Simulation summary

| formula | space group | theory | remark | result |
|---|---|---|---|---|
| HfZrTi2W8 | P3m1 | PET-OMat-S (machine-learned potential) | - | cell volume per atom 18.0 A^3/atom |
| Ta2Mo4CN5 | P3m1 | DFT-PBEsol | doubtful: it includes the strain energy of another functional's geometry | formation enthalpy -0.86 eV per atom |